{"formula": "aqueous cleavage of the Si-Si bond of SiH2(OH)-SiH2CH3 (a cluster model of carbon-doped silicon) by HF", "case": "plus 3 explicit H2O, etchant conc. 1 M, proceeding associatively", "xc": "LC-ωPBE-D3(BJ)/SMD//B3LYP-D4", "remark": "this method missed its lab check; the change with temperature is unreliable", "base-10 logarithm of the per-bond Eyring rate in s⁻¹ at 80 °C and an etchant concentration of 1 mol L⁻¹": -5.7}
{"formula": "the aqueous cleavage of the Si-Ge bond of SiH2(GeH3)-GeH3 (a cluster model of SiGe) by water", "case": "3 further explicit waters, in pure water, associative path", "xc": "ωB97M-V/C-PCM//B3LYP-D4", "remark": "this method missed its lab check; the change with temperature is unreliable; ωB97M-V's barriers for Ge and SiGe are far above those from measured etch rates", "base-10 logarithm of the per-bond Eyring rate (s⁻¹) in neat water at 80 °C": -7.7, "base-10 logarithm of the per-bond Eyring rate (s⁻¹) in neat water at 160 °C": -5.4}
{"formula": "H2O2 oxidation of the Ge–Ge linkage of Ge(GeH3)F2-GeH3 (a molecular model of germanium) in water", "case": "explicit solvation by 3 extra waters, 1 molar etchant, oxidation in more than one elementary step", "xc": "ωB97M-V/C-PCM//B3LYP-D4", "remark": "this method missed its lab check; the change with temperature is unreliable; ωB97M-V's barriers for Ge and SiGe are far above those from measured etch rates", "base-10 logarithm of the per-bond Eyring rate in s⁻¹ at 80 °C and an etchant concentration of 1 mol L⁻¹": -6.8}
{"formula": "reaction of HF with In(OH)F(H2O)–OIn(OH)2(H2O) (model compound for In2O3) that cleaves the In–O linkage in aqueous solution", "case": "3 additional explicit waters, etchant concentration 1 mol/L, via initial coordination of the entering group to the metal", "xc": "ωB97M-V/C-PCM//B3LYP-D4", "remark": "this method missed its lab check; the change with temperature is unreliable; the metal has fewer neighbors than in many solids, so may react far more easily than its film; the metal may hold too few waters; ωB97M-V's barriers on metals are below measured ones; forms with a further bridge, which can be much lower, were left out", "base-10 logarithm of the per-bond Eyring rate in s⁻¹ at 80 °C and an etchant concentration of 1 mol L⁻¹": 5.2}
{"formula": "aqueous-phase Si–O bond scission in the SiO2 cluster model Si(OH)3-OSi(OH)3 by HO2⁻ without O–O cleavage in the anion", "case": "plus 3 explicit H2O, etchant conc. 1 M, proceeding associatively", "xc": "LC-ωPBE-D3(BJ)/SMD//B3LYP-D4", "remark": "this method missed its lab check; the change with temperature is unreliable", "base-10 logarithm of the per-bond Eyring rate in s⁻¹ at 80 °C and an etchant concentration of 1 mol L⁻¹": 3.4}
{"formula": "rupture of the Si–O linkage of Si(OSiH3)(OH)2-OSiH3 (a molecular model of SiO2) on attack by HF together with HCl in water", "case": "3 more waters included explicitly, 1 mol dm⁻³ etchant with its components already associated, proceeds associatively", "xc": "PBE0-D3(BJ)/SMD//B3LYP-D4", "remark": "this method missed its lab check; the change with temperature is unreliable", "log10 of the Eyring rate constant per bond (s⁻¹) at 80 °C and 1 M preassociated etchant": 1.6}
{"formula": "the aqueous cleavage of the Si-Ge bond of SiF3-GeH3 (a cluster model of SiGe) by F⁻", "case": "3 further explicit waters, etchant at 1 mol/L, associative path", "xc": "ωB97M-V/C-PCM//B3LYP-D4", "remark": "this method missed its lab check; the change with temperature is unreliable; ωB97M-V's barriers for Ge and SiGe are far above those from measured etch rates", "base-10 logarithm of the per-bond Eyring rate in s⁻¹ at 80 °C and an etchant concentration of 1 mol L⁻¹": 4.8}
{"formula": "Ga-O bond scission in Ga(OH)2(H2O)-OSi(OH)3 (Ga silicate cluster model) by aqueous HF in the presence of H3O⁺", "case": "with 3 extra waters treated explicitly, 1 mol L⁻¹ preassembled etchant, metal first coordinates the incoming group", "xc": "PBE0-D3(BJ)/SMD//B3LYP-D4", "remark": "this method missed its lab check; the change with temperature is unreliable; the metal has fewer neighbors than in many solids, so may react far more easily than its film; the metal may hold too few waters; ωB97M-V's barriers on metals are below measured ones; forms with a further bridge, which can be much lower, were left out", "log10 of the Eyring rate constant per bond (s⁻¹) at 80 °C and 1 M preassociated etchant": 7.5}
{"formula": "reaction of the F⁻ anion with SiH(GeH3)2–GeH3 (model compound for SiGe) that cleaves the Si–Ge linkage in water", "case": "plus 3 explicit H2O, etchant conc. 1 M, proceeding associatively", "xc": "PBE0-D3(BJ)/SMD//B3LYP-D4", "remark": "this method missed its lab check; the change with temperature is unreliable; ωB97M-V's barriers for Ge and SiGe are far above those from measured etch rates", "base-10 logarithm of the per-bond Eyring rate in s⁻¹ at 80 °C and an etchant concentration of 1 mol L⁻¹": -4.0}
{"formula": "rupture of the Si–N linkage upon OH⁻ attack on Si(NH2)3–NH2 (a molecular model of silicon nitride) in aqueous media", "case": "plus 3 explicit H2O, etchant conc. 1 M, proceeding associatively", "xc": "ωB97M-V/C-PCM//B3LYP-D4", "remark": "this method missed its lab check; the change with temperature is unreliable; ωB97M-V's Si-N barriers are far below those from measured etch rates", "base-10 logarithm of the per-bond Eyring rate in s⁻¹ at 80 °C and an etchant concentration of 1 mol L⁻¹": 0.4}
{"formula": "aqueous-phase oxidation of Si(SiH3)2(OH)-SiH3 (a model cluster for silicon) by ClO⁻ at the Si-Si bond", "case": "explicit solvation by 3 extra waters, 1 molar etchant, oxidation in more than one elementary step", "xc": "PBE0-D3(BJ)/SMD//B3LYP-D4", "remark": "this method missed its lab check; the change with temperature is unreliable", "base-10 logarithm of the per-bond Eyring rate in s⁻¹ at 80 °C and an etchant concentration of 1 mol L⁻¹": 5.1}
{"formula": "Si–O bond cleavage in Si(OH)3-OSi(OH)3 (a cluster model of SiO2) by H2F3⁻ in aqueous solution", "case": "plus 3 explicit H2O, etchant conc. 1 M, proceeding associatively", "xc": "ωB97M-V/C-PCM//B3LYP-D4", "remark": "this method missed its lab check; the change with temperature is unreliable", "base-10 logarithm of the per-bond Eyring rate in s⁻¹ at 80 °C and an etchant concentration of 1 mol L⁻¹": 5.2}
{"formula": "the aqueous oxidation of the Si-H bond of Si(SiH3)3-H (a cluster model of silicon) by ClO⁻", "case": "3 further explicit waters, etchant at 1 mol/L, multistep oxidation", "xc": "PBE0-D3(BJ)/SMD//B3LYP-D4", "remark": "this method missed its lab check; the change with temperature is unreliable", "base-10 logarithm of the per-bond Eyring rate in s⁻¹ at 80 °C and an etchant concentration of 1 mol L⁻¹": -0.2}
{"formula": "F⁻ attack on Si(OH)F2-H in water with cleavage of the Si–H bond", "case": "plus 3 explicit H2O, etchant conc. 1 M, proceeding associatively", "xc": "PBE0-D3(BJ)/SMD//B3LYP-D4", "remark": "this method missed its lab check; the change with temperature is unreliable", "base-10 logarithm of the per-bond Eyring rate in s⁻¹ at 80 °C and an etchant concentration of 1 mol L⁻¹": -1.2}
{"formula": "reaction of HCl with Ge(OH)3–OGe(OH)3 (model compound for GeO2) that cleaves the Ge–O linkage in aqueous solution", "case": "3 more waters included explicitly, 1 mol dm⁻³ etchant with its components already associated, proceeds associatively", "xc": "ωB97M-V/C-PCM//B3LYP-D4", "remark": "this method missed its lab check; the change with temperature is unreliable", "log10 of the Eyring rate constant per bond (s⁻¹) at 80 °C and 1 M preassociated etchant": 8.2}
{"formula": "the aqueous cleavage of the Si-N bond of Si(OH)3-NHSi(CH3)3 (a cluster model of SiCN) by OH⁻", "case": "3 further explicit waters, etchant at 1 mol/L, associative path", "xc": "ωB97M-V/C-PCM//B3LYP-D4", "remark": "this method missed its lab check; the change with temperature is unreliable; ωB97M-V's Si-N barriers are far below those from measured etch rates", "base-10 logarithm of the per-bond Eyring rate in s⁻¹ at 80 °C and an etchant concentration of 1 mol L⁻¹": 2.8}
{"formula": "breaking of the Ge–F bond in aqueous [GeF4-F]⁻ by the OH⁻ ion", "case": "plus 3 explicit H2O, etchant conc. 1 M, proceeding associatively", "xc": "DLPNO-CCSD(T)/CBS//B3LYP-D4 plus ωB97M-V/SMD solvation", "remark": "this method missed its lab check; the change with temperature is unreliable; continuum solvation is poor at so high a charge", "base-10 logarithm of the per-bond Eyring rate in s⁻¹ at 80 °C and an etchant concentration of 1 mol L⁻¹": 4.6}
{"formula": "aqueous-phase HCl attack cleaving the Zr–N linkage of the Zr(OH)3-NHZr(OH)3 cluster representing an oxidized zirconium nitride surface", "case": "with 3 extra waters treated explicitly, 1 mol L⁻¹ preassembled etchant, metal first coordinates the incoming group", "xc": "ωB97M-V/C-PCM//B3LYP-D4", "remark": "this method missed its lab check; the change with temperature is unreliable; rough, as its top isn't a saddle; the metal has fewer neighbors than in many solids, so may react far more easily than its film; the metal may hold too few waters; ωB97M-V's barriers on metals are below measured ones; forms with a further bridge, which can be much lower, were left out", "log10 of the Eyring rate constant per bond (s⁻¹) at 80 °C and 1 M preassociated etchant": 0.2}
{"formula": "the aqueous cleavage of the Si-N bond of Si(NH2)2(OH)-NHSiH3 (a cluster model of silicon nitride) by HF with H3PO4", "case": "3 further explicit waters, etchant at 1 mol/L, its parts already together, associative path", "xc": "ωB97M-V/C-PCM//B3LYP-D4", "remark": "this method missed its lab check; the change with temperature is unreliable; the vibrations don't confirm a saddle; probably overstates the barrier, as another protonated group would leave first; ωB97M-V's Si-N barriers are far below those from measured etch rates", "log10 of the Eyring rate constant per bond (s⁻¹) at 80 °C and 1 M preassociated etchant": 0.8, "log10 of the Eyring rate constant per bond (s⁻¹) at 160 °C and 1 M preassociated etchant": 3.0}
{"formula": "aqueous oxidation of the Ge-Ge bond of GeH(GeH3)(SiH3)-GeH3 (a cluster model of SiGe) by peracetic acid", "case": "3 additional explicit water molecules, 1 M etchant, single-step oxidation", "xc": "ωB97M-V/C-PCM//B3LYP-D4", "remark": "this method missed its lab check; the change with temperature is unreliable; B3LYP-D4 and ωB97M-V disagree, so the saddle may be misplaced; probably too high, as this functional overestimates saddles with a long O-O bond; ωB97M-V's barriers for Ge and SiGe are far above those from measured etch rates", "base-10 logarithm of the per-bond Eyring rate in s⁻¹ at 80 °C and an etchant concentration of 1 mol L⁻¹": -13.2}
{"formula": "reaction of HCl with YF2(H2O)–OY(OH)2(H2O) (model compound for Y2O3) that cleaves the Y–O linkage in aqueous solution", "case": "with 3 extra waters treated explicitly, 1 mol L⁻¹ preassembled etchant, metal first coordinates the incoming group", "xc": "PBE0-D3(BJ)/SMD//B3LYP-D4", "remark": "this method missed its lab check; the change with temperature is unreliable; rough, as its top isn't a saddle; the metal has fewer neighbors than in many solids, so may react far more easily than its film; the metal may hold too few waters; ωB97M-V's barriers on metals are below measured ones; forms with a further bridge, which can be much lower, were left out", "log10 of the Eyring rate constant per bond (s⁻¹) at 80 °C and 1 M preassociated etchant": 7.6}
{"formula": "aqueous-phase silicon–nitrogen bond scission by HF2⁻ in silicon oxynitride modeled as the Si(OSiH3)(NH2)2-NHSiH3 cluster", "case": "plus 3 explicit H2O, etchant conc. 1 M, proceeding associatively", "xc": "LC-ωPBE-D3(BJ)/SMD//B3LYP-D4", "remark": "this method missed its lab check; the change with temperature is unreliable; probably overstates the barrier, as another protonated group would leave first; ωB97M-V's Si-N barriers are far below those from measured etch rates", "base-10 logarithm of the per-bond Eyring rate in s⁻¹ at 80 °C and an etchant concentration of 1 mol L⁻¹": 0.6}
{"formula": "aqueous cleavage of the Sn-O bond of Sn(OH)3-OSn(OH)2CH3 (a cluster model of a tin-oxo resist) by F⁻", "case": "3 additional explicit waters, etchant concentration 1 mol/L, via initial coordination of the entering group to the metal", "xc": "r2SCAN-D4/SMD//B3LYP-D4", "remark": "this method missed its lab check; the change with temperature is unreliable; the metal has fewer neighbors than in many solids, so may react far more easily than its film; the metal may hold too few waters; ωB97M-V's barriers on metals are below measured ones; forms with a further bridge, which can be much lower, were left out", "base-10 logarithm of the per-bond Eyring rate in s⁻¹ at 80 °C and an etchant concentration of 1 mol L⁻¹": 5.4}
{"formula": "the aqueous cleavage of the Si-N bond of Si(OH)3-NHSiH3 (a cluster model of silicon nitride) by NH2OH (by its O)", "case": "3 further explicit waters, etchant at 1 mol/L, associative path", "xc": "r2SCAN-D4/SMD//B3LYP-D4", "remark": "this method missed its lab check; the change with temperature is unreliable; ωB97M-V's Si-N barriers are far below those from measured etch rates", "base-10 logarithm of the per-bond Eyring rate in s⁻¹ at 80 °C and an etchant concentration of 1 mol L⁻¹": 1.0}
{"formula": "aqueous cleavage of the Si-N bond of Si(OPO(OH)2)(OH)2-NHSiH3 (a cluster model of nitride in phosphoric acid) by F⁻", "case": "plus 3 explicit H2O, etchant conc. 1 M, proceeding associatively", "xc": "LC-ωPBE-D3(BJ)/SMD//B3LYP-D4", "remark": "this method missed its lab check; the change with temperature is unreliable; ωB97M-V's Si-N barriers are far below those from measured etch rates", "base-10 logarithm of the per-bond Eyring rate in s⁻¹ at 80 °C and an etchant concentration of 1 mol L⁻¹": 7.8}
{"formula": "the aqueous oxidation of the Si-Ge bond of Si(OSiH3)3-GeH3 (a cluster model of SiGe under its native oxide) by HO2⁻", "case": "3 further explicit waters, etchant at 1 mol/L, multistep oxidation", "xc": "PBE0-D3(BJ)/SMD//B3LYP-D4", "remark": "this method missed its lab check; the change with temperature is unreliable; ωB97M-V's barriers for Ge and SiGe are far above those from measured etch rates", "base-10 logarithm of the per-bond Eyring rate in s⁻¹ at 80 °C and an etchant concentration of 1 mol L⁻¹": 5.8}
{"formula": "the aqueous cleavage of the Zn-O bond of Zn(OH)(H2O)2-OIn(OH)2(H2O) (a cluster model of an oxide of In, Ga, Zn or Sn, such as IGZO or ITO) by water", "case": "3 further explicit waters, in pure water, hydrolysis", "xc": "LC-ωPBE-D3(BJ)/SMD//B3LYP-D4", "remark": "this method missed its lab check; the change with temperature is unreliable; the metal has fewer neighbors than in many solids, so may react far more easily than its film; the metal may hold too few waters; ωB97M-V's barriers on metals are below measured ones; forms with a further bridge, which can be much lower, were left out", "base-10 logarithm of the per-bond Eyring rate (s⁻¹) in neat water at 80 °C": 6.4, "base-10 logarithm of the per-bond Eyring rate (s⁻¹) in neat water at 160 °C": 5.9}
{"formula": "aqueous cleavage of the B-N bond of B(NH2)(OH)-NHB(NH2)2 (a cluster model of boron nitride) by OH⁻", "case": "plus 3 explicit H2O, etchant conc. 1 M, proceeding associatively", "xc": "ωB97M-V/C-PCM//B3LYP-D4", "remark": "this method missed its lab check; the change with temperature is unreliable", "base-10 logarithm of the per-bond Eyring rate in s⁻¹ at 80 °C and an etchant concentration of 1 mol L⁻¹": -1.5}
{"formula": "the aqueous cleavage of the Si-H bond of Si-H on the dimer of a nine-atom cage cut from Si(100) and capped with H (a cluster model of silicon) by F⁻", "case": "3 further explicit waters, etchant at 1 mol/L, associative path", "xc": "LC-ωPBE-D3(BJ)/SMD//B3LYP-D4", "remark": "this method missed its lab check; the change with temperature is unreliable; B3LYP-D4 and ωB97M-V disagree, so the saddle may be misplaced; a lower path may exist", "base-10 logarithm of the per-bond Eyring rate in s⁻¹ at 80 °C and an etchant concentration of 1 mol L⁻¹": -13.6}
{"formula": "Ge-Si oxidation reaction of GeH(GeH3)(SiH3)-SiH3 (a molecular model of SiGe) with aqueous peroxyacetic acid", "case": "3 additional explicit water molecules, 1 M etchant, single-step oxidation", "xc": "LC-ωPBE-D3(BJ)/SMD//B3LYP-D4", "remark": "this method missed its lab check; the change with temperature is unreliable; ωB97M-V's barriers for Ge and SiGe are far above those from measured etch rates", "base-10 logarithm of the per-bond Eyring rate in s⁻¹ at 80 °C and an etchant concentration of 1 mol L⁻¹": -7.6}
{"formula": "Mo–O bond cleavage in MoO2(OH)-OMoO2OH (a cluster model of MoO3) by OH⁻ in aqueous solution", "case": "3 extra explicit H2O, [etchant] = 1 M, hydrolysis pathway", "xc": "LC-ωPBE-D3(BJ)/SMD//B3LYP-D4", "remark": "this method missed its lab check; the change with temperature is unreliable; the metal has fewer neighbors than in many solids, so may react far more easily than its film; the metal may hold too few waters; ωB97M-V's barriers on metals are below measured ones; forms with a further bridge, which can be much lower, were left out", "base-10 logarithm of the per-bond Eyring rate in s⁻¹ at 80 °C and an etchant concentration of 1 mol L⁻¹": 9.1}
{"formula": "aqueous cleavage of the Si-H bond of Si(AsH2)(SiH3)(OH)-H (a cluster model of silicon with arsenic) by water", "case": "microsolvated by 3 additional waters, in pure water, associative channel", "xc": "ωB97M-V/C-PCM//B3LYP-D4", "remark": "this method missed its lab check; the change with temperature is unreliable", "base-10 logarithm of the per-bond Eyring rate (s⁻¹) in neat water at 80 °C": -4.4, "base-10 logarithm of the per-bond Eyring rate (s⁻¹) in neat water at 160 °C": -3.0}